Computed values

With r²SCAN+rVV10, we obtain for the removal of one surface atom as SiF(g) on mixed Cl/F-terminated Si(100)-(2×1), made from the one-Cl-per-dimer-atom surface by replacing 0.8 Cl per nm² with F (lateral cell area of 1.18 nm²) (remark: not checked against measurements; an upper bound) an energy cost of removal at the easiest site found, with any ligands abstracted from the surface of 6.18 eV.
With RPBE//r²SCAN+rVV10, we obtain for the removal of one surface atom as H2O(g) on hydroxylated monoclinic HfO2(-111) at 2.3 terminal and 2.3 bridging OH per 100 Å², after adsorbing 1.5 HF per 100 Å² (lateral cell area of 1.31 nm²) (remark: not checked against measurements; an upper bound) an energy cost of removal at the easiest site found, with any ligands abstracted from the surface of 0.55 eV.
Calculations on the removal of one surface atom as SiBr3(g) on initially bare Si0.5Ge0.5(100), with buckled dimers (p(2×2)), after adsorbing 8.2 Br per nm² (lateral cell area of 1.23 nm²) with r²SCAN+rVV10 (remark: not checked against measurements; a rebuilt layer, which a real surface needn't reach; an upper bound; one random arrangement of the alloy) yield an energy cost of removal at the easiest site found, with any ligands abstracted from the surface of 2.22 eV.
Calculations on the removal of one surface atom as CuI2(g) on Cu(110) surface carrying 5.6 adsorbed iodine atoms per nm², with no termination before adsorption (lateral cell area of 0.72 nm²) with r²SCAN+rVV10 (remark: not checked against measurements; an upper bound) yield an energy cost of removal at the easiest site found, with any ligands abstracted from the surface of 5.46 eV.
Calculations on the removal of one surface atom as AlI2(g) on Al(110) surface carrying 8.9 adsorbed iodine atoms per nm², with no termination before adsorption (lateral cell area of 0.90 nm²) with RPBE//r²SCAN+rVV10 (remark: not checked against measurements; a rebuilt layer, which a real surface needn't reach; an upper bound) yield an energy cost of removal at the easiest site found, with any ligands abstracted from the surface of 1.38 eV.
Calculations on the removal of one surface atom as H2O(g) on reorganized amorphous Al2O3 surface with OH termination after HF adsorption to a coverage of 3.6 nm⁻² (lateral cell area of 1.11 nm²) with RPBE//r²SCAN+rVV10 (remark: not checked against measurements; a rebuilt layer, which a real surface needn't reach; an upper bound; one patch of a glass that a learned potential made) yield an energy cost of removal at the easiest site found, with any ligands abstracted from the surface of 0.24 eV.
With HSE06//r²SCAN+rVV10, we obtain for the removal of one surface atom as GeI4(g) on Ge(111), with one H on each top Ge atom, after replacing 4.8 H per nm² by I (1.25 nm² cell) (remark: not checked against measurements; an upper bound) an energy cost of removal at the easiest site found, with any ligands abstracted from the surface of 4.78 eV.